We ran DFT (r2SCAN) on substitutional Te on the O site (Te_O) in monoclinic HfO2 (charge +2, on the O site with 3 Hf at 2.04 to 2.14 Å) (remark: such values missed their lab check, which had only other elements; the frozen core may make Hf's shifts 10 to 20% too large) and found that its ΔE_B(Hf 4f) w.r.t. perfect bulk (initial-state approx., 1 atom, 2.4 Å from defect center) is 0.36 eV, its ΔE_B(Hf 4f) w.r.t. perfect bulk (initial-state approx., 1 atom, 2.5 Å from defect center) is 0.54 eV, its ΔE_B(Hf 4f) w.r.t. perfect bulk (initial-state approx., 1 atom, 2.7 Å from defect center) is 0.70 eV and its ΔE_B(Hf 4f) w.r.t. perfect bulk (initial-state approx., 1 atom, 3.3 Å from defect center) is 0.47 eV.